{"formula": "ZrS2", "case": "sheet", "xc": "MACE-MPA-0 (machine-learned potential)", "mean in-plane stiffness (2D Young's modulus) [N/m]": 71.07}
{"formula": "SnS2", "case": "sheet", "xc": "r2SCAN", "mean in-plane stiffness (2D Young's modulus) [N/m]": 74.60}
{"formula": "ZnI2", "case": "two-dimensional structure", "xc": "LDA", "mean in-plane stiffness (2D Young's modulus) [N/m]": 36.58}
{"formula": "MoSSe", "case": "two-dimensional structure", "xc": "Stillinger-Weber (force field)", "mean in-plane stiffness (2D Young's modulus) [N/m]": 96.59}